Relaxed structures from a DFT study of the aqueous half-reaction [WOF(OH)2(H2O)2] + H⁺ + e⁻ ⇌ [WF(OH)3(H2O)2]

They can include metastable forms and fragments. Learned potentials proposed many of the starting structures.

A dissolved species (1 F, 7 H, 5 O and 1 W atoms, triplet), relaxed in B3LYP-D4 in a continuum of water:
14
pbc="F F F"
W -0.016 0.631 -0.395
F -0.387 1.489 -2.17
O 0.455 2.378 0.313
O -1.953 0.528 0.008
O 1.733 -0.04 -1.038
O 0.388 -0.263 1.573
O -0.597 -1.38 -1.347
H 2.301 -0.5 -0.399
H -0.338 -0.764 1.985
H -1.377 -1.806 -0.955
H 0.106 -2.05 -1.356
H 0.719 2.397 1.248
H 1.178 -0.826 1.649
H -2.213 0.207 0.885

A dissolved species (1 F, 5 H, 4 O and 1 W atoms, triplet), relaxed in B3LYP-D4 in a continuum of water:
11
pbc="F F F"
W 0.671 0.232 -0.247
F 2.379 0.949 -1.002
O 1.092 0.982 1.488
O -0.347 1.271 -1.526
O -1.189 -0.577 0.607
O 1.204 -1.576 -0.69
H -1.78 -1.052 -0.002
H -1.752 0.047 1.097
H 0.45 0.833 2.204
H -1.314 1.182 -1.472
H 0.586 -2.289 -0.456

A dissolved species (1 F, 7 H, 5 O and 1 W atoms, singlet), relaxed in B3LYP-D4 in a continuum of water:
14
pbc="F F F"
W 0.785 0.37 -0.15
F 0.262 2.318 -0.053
O -1.587 0.135 -0.038
O 2.508 0.329 0.034
O 0.371 0.232 -2.112
O 0.582 -1.765 -0.485
O 0.329 0.684 1.963
H -1.969 -0.359 -0.782
H -1.933 -0.291 0.763
H 0.357 1.082 -2.577
H 0.1 -2.353 0.116
H 0.331 -2.009 -1.396
H -0.136 0.051 2.53
H -0.001 1.575 2.187

A dissolved species (1 F, 3 H, 3 O and 1 W atoms, singlet), relaxed in B3LYP-D4 in a continuum of water:
8
pbc="F F F"
W 0.165 0.704 -0.733
F 2.032 0.707 -0.38
O 0.027 1.981 -1.876
O -1.59 0.063 -0.675
O 0.421 -0.767 0.941
H -1.983 -0.69 -0.205
H -0.306 -1.155 1.457
H 1.233 -0.844 1.471

A dissolved species (1 F, 5 H, 4 O and 1 W atoms, singlet), relaxed in B3LYP-D4 in a continuum of water:
11
pbc="F F F"
W 0.998 -0.149 -0.199
F 0.421 1.465 -1.239
O 1.027 -1.969 -0.694
O -1.274 -0.478 -0.509
O 0.16 1.346 1.173
O 2.607 0.148 0.348
H -1.862 0.286 -0.38
H -0.357 1.019 1.927
H -0.361 2.044 0.729
H -1.688 -1.22 -0.039
H 0.328 -2.493 -1.115

A dissolved species (1 F, 7 H, 5 O and 1 W atoms, singlet), relaxed in B3LYP-D4 in a continuum of water:
14
pbc="F F F"
W -0.334 -0.878 0.027
F 0.465 -1.839 -1.562
O -1.038 0.732 1.302
O -0.863 -2.133 1.1
O -1.897 -0.36 -1.122
O 0.623 1 -1.077
O 1.787 -1.003 0.523
H -2.381 0.445 -0.868
H -0.019 1.665 -1.377
H -0.436 1.348 1.747
H 1.294 1.491 -0.576
H 2.3 -0.301 0.953
H -1.853 1.228 1.098
H 2.353 -1.395 -0.169

A dissolved species with 12 outer waters (1 F, 31 H, 17 O and 1 W atoms, triplet), relaxed in B3LYP-D4 in a continuum of water:
50
pbc="F F F"
W 0.556 0.207 -1.198
F 1.094 0.655 -3.083
O 1.724 1.648 -0.615
O -1.129 1.242 -1.356
O 1.895 -1.313 -1.146
O -0.062 -0.397 0.819
O -0.786 -1.402 -1.995
H 1.955 -1.771 -0.287
H -0.898 -0.942 0.761
H -1.396 -1.734 -1.293
H -0.288 -2.179 -2.358
H 1.842 1.831 0.351
H 0.627 -0.982 1.262
H -1.569 1.527 -0.526
O 1.059 -3.161 -2.902
H 1.083 -4.046 -2.507
H 1.556 -2.576 -2.269
O -0.452 1.559 2.693
H -0.332 0.786 2.091
H -0.695 1.184 3.553
O 1.885 -1.887 1.753
H 2.659 -1.296 1.945
H 1.773 -2.461 2.525
O -4.152 0.123 0.032
H -4.02 0.256 -0.94
H -3.651 0.866 0.443
O 4.489 -0.361 -0.719
H 3.602 -0.711 -0.973
H 4.501 0.543 -1.107
O -3.412 0.545 -2.597
H -3.282 -0.303 -3.047
H -2.511 0.786 -2.247
O -6.827 0.18 0.722
H -5.869 0.149 0.488
H -6.929 -0.479 1.424
O -2.521 2.156 0.962
H -1.863 2.065 1.69
H -2.791 3.087 0.957
O 4.084 2.185 -1.793
H 4.496 2.921 -1.317
H 3.182 2.084 -1.385
O 3.899 -0.098 1.91
H 4.684 -0.232 2.463
H 4.21 -0.163 0.964
O -2.266 -1.782 0.266
H -3.04 -1.155 0.24
H -2.56 -2.58 0.728
O 2.246 2.146 2.033
H 1.385 1.931 2.447
H 2.814 1.35 2.137

A dissolved species with 12 outer waters (1 F, 31 H, 17 O and 1 W atoms, triplet), relaxed in B3LYP-D4 in a continuum of water:
50
pbc="F F F"
W -1.114 0.331 0.616
F -1.939 1.177 -1.043
O -0.404 2.091 1.059
O -2.845 0.423 1.637
O 0.437 -0.403 -0.395
O -0.25 -0.518 2.408
O -2.03 -1.571 -0.076
H 1.162 -0.755 0.162
H -0.751 -1.288 2.809
H -2.684 -2.017 0.506
H -1.486 -2.263 -0.553
H 0.158 2.155 1.87
H 0.691 -0.812 2.279
H -2.712 0.519 2.594
O -1.643 -2.523 3.473
H -2.499 -2.496 2.984
H -1.255 -3.384 3.255
O 2.219 -1.209 1.655
H 3.002 -0.604 1.755
H 2.551 -2.109 1.789
O -1.234 -2.141 -3.864
H -0.645 -2.345 -4.606
H -1.168 -1.158 -3.743
O 1.482 0.902 -2.45
H 1.148 0.343 -1.69
H 2.289 0.469 -2.767
O -1.049 0.563 -3.483
H -0.09 0.706 -3.308
H -1.466 0.781 -2.615
O 4.313 0.482 1.816
H 3.989 1.388 1.584
H 4.662 0.563 2.716
O 1.435 3.111 -0.725
H 0.702 2.779 -0.15
H 1.55 2.403 -1.398
O -1.99 2.121 -5.554
H -1.654 1.56 -4.814
H -2.245 1.489 -6.242
O -3.846 -2.069 1.894
H -4.797 -2.253 1.883
H -3.735 -1.086 1.838
O -0.673 -3.343 -1.5
H 0.276 -3.261 -1.322
H -0.805 -2.932 -2.396
O 3.282 2.946 1.223
H 2.671 3.04 0.439
H 3.842 3.736 1.232
O 1.393 2.368 3.162
H 2.136 2.607 2.559
H 1.619 1.487 3.497
